When TaNbN2 [P-6m2] (P-6m2 order with 50% unlike pairs) is calculated with PBE (remark: doubtful: it includes the strain energy of another functional's geometry), the total energy minus that of the P-3m1 configuration in which 25% of pairs are unlike is -0.030 meV per atom.